DFT results

When tetragonal TlGaSe2 (thallium gallium selenide) (I4/mcm, No. 140) is calculated with r²SCAN+rVV10, the bulk modulus is 35 GPa.